First-principles data

HSE06 predicts that the C-B pair (C_i–B_Si) in Si (lowest-energy configuration for each charge state) (remark: a charge isn't stable at this strain) has an ε(+1/0) − E_VBM at -2% (001) biaxial strain, lowest-energy orientation of -0.220 eV and an ε(+1/0) − E_VBM at +2% (001) biaxial strain, lowest-energy orientation of -0.207 eV.

HSE06 gives the H-vacancy pair (H_i–V_B) in BN (space group F-43m) (lowest-energy configuration for each charge state) (remark: it may have changed its form; not checked against measurements) an ε(-1/-2) − E_VBM at -2% (001) biaxial strain, lowest-energy orientation of 2.577 eV.

HSE06 predicts that O on P's site next to a vacancy of Ga in zinc-blende GaP (space group F-43m) (in its lowest form at each charge) (remark: it may have changed its form; not checked against measurements) has an ε(0/-1) − E_VBM at -2% (001) biaxial strain, lowest-energy orientation of 0.356 eV.

HSE06 predicts that the H-vacancy pair (H_i–V_B) in cubic BAs (space group F-43m) (lowest-energy configuration for each charge state) (remark: it may have changed its form; not checked against measurements) has an ε(-1/-2) − E_VBM at -2% (001) biaxial strain, lowest-energy orientation of 1.114 eV, an ε(-1/-2) − E_VBM at +2% (001) biaxial strain, lowest-energy orientation of 0.974 eV and a (-1/-2) charge transition level above the VBM at -1% strain under uniaxial stress along [110], most favorable defect orientation of 1.075 eV.